a single Co adatom on one layer of pseudomorphic Cu on Pt(111) was studied in GGA-PBEsol (remark: not checked against measurements; it's partly embedded in the top layer; the added element's arrangement is assumed), where its minimum activation energy for surface diffusion by hopping equals 0.230 eV.

a single Cl adatom on clean NiAl(110) was studied in RPBE (remark: the same calculation in r2SCAN+rVV10 missed its lab check on barriers), where its minimum activation energy for surface diffusion by hopping equals 0.046 eV and its adatom migration barrier for hopping in the second most favourable direction equals 0.192 eV.